DFT results

CuCl (110) surface, top Cu atom (originally bonded to 3 Cl) carrying 1 NH2 (the surface has 1 Cl fewer), 1.60 nm² cell
functional: r2SCAN+rVV10
remark: the whole slab distorted, so it may not be the real surface
atomic charge of Cu from Bader analysis: 0.58 e
total net charge on the ligands (Bader): -0.43 e
outward movement of the Cu atom: 0.56 Å
minimum Cu-surface bond length: 2.15 Å
number of remaining Cu–surface bonds: 1

α-TeO2 in P41212, interstitial Cu
functional: r²SCAN
net atomic charge of Cu from Bader analysis, defect charge state +3: 1.13 e
net atomic charge of Cu from Bader analysis, defect charge state +2: 1.08 e
net atomic charge of Cu from Bader analysis, defect charge state +1: 0.76 e
net atomic charge of Cu from Bader analysis, defect charge state -1: 0.57 e